monoclinic hafnium oxide (No. 14), fluorine-on-oxygen substitution neighboring a silicon-on-hafnium substitution, in its lowest form at each charge
functional: r²SCAN
remark: the supercell may bias an open shell's anisotropy; not checked against measurements
lowest principal value of the elastic dipole (positive if it expands the crystal) (charge 0): -2.3 eV
middle principal value of the elastic dipole (positive if it expands the crystal) (charge 0): 1.5 eV
highest principal value of the elastic dipole (positive if it expands the crystal) (charge 0): 4.4 eV

α-quartz SiO2 (P3221), Al on Si's site next to a vacancy of O, in its lowest form at each charge
functional: HSE06
remark: not checked against measurements
lowest principal value of the elastic dipole (positive if it expands the crystal) (charge -1, Fermi level at the valence band top): -3.0 eV
middle principal value of the elastic dipole (positive if it expands the crystal) (charge -1, Fermi level at the valence band top): 1.6 eV
highest principal value of the elastic dipole (positive if it expands the crystal) (charge -1, Fermi level at the valence band top): 4.2 eV

wurtzite AlN (P63mc), interstitial C, in its lowest form at each charge
functional: DD-r2SCAN
remark: not checked against measurements
lowest principal value of the elastic dipole (positive if it expands the crystal) (charge +2, Fermi level at the valence band top): 8.6 eV
middle principal value of the elastic dipole (positive if it expands the crystal) (charge +2, Fermi level at the valence band top): 8.6 eV
highest principal value of the elastic dipole (positive if it expands the crystal) (charge +2, Fermi level at the valence band top): 31.4 eV

silicon-I, zirconium interstitial, in its lowest form at each charge
functional: r²SCAN
remark: the spin is unsure
lowest principal value of the elastic dipole (positive if it expands the crystal) (charge +2, Fermi level at the valence band top): 10.5 eV
middle principal value of the elastic dipole (positive if it expands the crystal) (charge +2, Fermi level at the valence band top): 10.5 eV
highest principal value of the elastic dipole (positive if it expands the crystal) (charge +2, Fermi level at the valence band top): 12.0 eV

wurtzite zinc oxide, sodium-on-zinc substitution neighboring a zinc vacancy, in the lowest form on its migration path
functional: r²SCAN
remark: the pair may not be bound; a rival form or path lies close; not checked against measurements
lowest principal value of the elastic dipole (positive if it expands the crystal) (charge -3, Fermi level at the valence band top): 5.3 eV
middle principal value of the elastic dipole (positive if it expands the crystal) (charge -3, Fermi level at the valence band top): 5.7 eV
highest principal value of the elastic dipole (positive if it expands the crystal) (charge -3, Fermi level at the valence band top): 5.8 eV

wurtzite gallium nitride (No. 186), ruthenium interstitial, in its lowest form at each charge
functional: r²SCAN
remark: the spin is unsure; not checked against measurements
lowest principal value of the elastic dipole (positive if it expands the crystal) (charge 0): 23.2 eV
middle principal value of the elastic dipole (positive if it expands the crystal) (charge 0): 23.8 eV
highest principal value of the elastic dipole (positive if it expands the crystal) (charge 0): 32.1 eV

zinc-blende ZnS, nitrogen-on-sulfur substitution, in its lowest form at each charge
functional: HSE06
remark: not checked against measurements
lowest principal value of the elastic dipole (positive if it expands the crystal) (charge 0): -4.7 eV
middle principal value of the elastic dipole (positive if it expands the crystal) (charge 0): -4.7 eV
highest principal value of the elastic dipole (positive if it expands the crystal) (charge 0): -1.7 eV

L12 scandium trialuminide, nickel-on-scandium substitution
functional: RPBE
remark: not checked against measurements
lowest principal value of the elastic dipole (positive if it expands the crystal): -3.8 eV
middle principal value of the elastic dipole (positive if it expands the crystal): -3.8 eV
highest principal value of the elastic dipole (positive if it expands the crystal): 0.6 eV